DFT results

gaseous Mo(NtBu)2, name: bis(tert-butylimido)molybdenum
functional: binary-encounter-Bethe (BEB) theory on Hartree-Fock orbitals with an ωB97M-V threshold
remark: not checked against measurements; Hartree-Fock's electronic state may differ from DFT's; a ground state's spin is unsure
total electron-impact ionization cross section at 8 eV: 0.288 Å²
total electron-impact ionization cross section at 10 eV: 0.858 Å²
total electron-impact ionization cross section at 12 eV: 1.75 Å²
total electron-impact ionization cross section at 15 eV: 4.24 Å²
total electron-impact ionization cross section at 20 eV: 10.6 Å²
total electron-impact ionization cross section at 30 eV: 20.0 Å²

gaseous Mo(EtCp)H2, name: (ethylcyclopentadienyl)dihydridomolybdenum
functional: ωB97M-V//ωB97X-D3(BJ)
remark: a ground state's spin is unsure
Mo 4d share of the extra electron's orbital in the relaxed anion: 70 %
C 2p share of the extra electron's orbital in the relaxed anion: 25 %
share of the extra electron's orbital in the relaxed anion that lies outside the free atoms' occupied shells: 4 %
root-mean-square radius of the extra electron's orbital in the relaxed anion: 1.8 Å

bare ruthenium(0001), reaction Ru(chd)(CO)3 → Ru(chd)(CO)3* (between the inhibitors; Ru(chd)(CO)3 = tricarbonyl(1,3-cyclohexadiene)ruthenium) at a full inhibitor layer of ethanol (bound by EtOH → C2H5O* + ½ H2; 5.7 per nm²), less one molecule per cell,, surface cell area 1.57 nm²
functional: r2SCAN+rVV10
remark: not checked against measurements; the top may be a constrained point on the way into the layer
transition-state energy (relative to the separated reactants): 0.18 eV
activation barrier (from the adsorbed state): 0.86 eV

gas-phase dissociative ionization e⁻ + PCl2(NHMe) → PCl(NHMe)⁺ + Cl + 2 e⁻
functional: ωB97M-V//ωB97X-D3(BJ)
remark: not checked against measurements
thermochemical threshold energy at 0 K: 10.37 eV